crystal & space group & method & shear modulus (Hill average) [GPa] & Young's modulus (Hill average) [GPa] & Poisson's ratio (Hill average) \\
\hline
La$_4$SiAs$_2$Se & P2/m & HSE & 40.85 & 101.7 & 0.245 \\